First-principles data

Calculations on the etch step (*O)3SiH + HF(g) + H2O(g) → (*O)3SiF + H2(g) + H2O(g) (HF replacing H, with H2O as the proton's relay) on α-cristobalite SiO2(101) with 4.9 Si-H per nm² (periodic slab with a lateral area of 1.63 nm²) with HSE06-D3(BJ)//r2SCAN+rVV10 with a ωB97M-V cluster correction (remark: r2SCAN+rVV10 missed its lab check on barriers) yield an activation barrier (from the adsorbed state) of 1.37 eV, a transition-state energy (relative to the separated reactants) of 0.66 eV and a reverse barrier (from the adsorbed products) of 2.30 eV.
Calculations on the reaction BH3(g) + H* → BH2* + H2(g) (exchange with a surface group; the two bonds swap partners) at a surface Si atom on H-covered Si(001)-2×1, strained by +3.0% in its plane (2.51 nm² cell) with RPBE//r2SCAN+rVV10 (remark: not checked against measurements; a higher saddle may lie on the way; the saddle covers only a later part of the step) yield an activation barrier (from the adsorbed state) of 0.64 eV, a transition-state energy (relative to the separated reactants) of 0.14 eV, a reverse barrier (from the adsorbed products) of 0.03 eV and an overall barrier (largest rise from any state to a later one, desorption included) of 0.64 eV.